Calculated properties

| Compound | Symmetry | Case | Method | Result |
|---|---|---|---|---|
| InSc$_{5}$N$_{6}$ | Cmmm | - | DFT (PBEsol) | lattice constant a 4.504 Å; lattice constant b 13.53 Å; lattice constant c 4.504 Å |
| RuVCN | P3m1 | Sb substituting for V (next to 6 N), 1 in 8 | r2SCAN meta-GGA | substitution energy 7.44 eV |
| scheelite-type NaO4I | I41/a | (001) surface, 8.8 Å film | r2SCAN meta-GGA | electron affinity 5.77 eV |
| TiTaO$_{4}$ | Cmmm | - | vdW-DF-C09 | theoretical band gap 0.00 eV |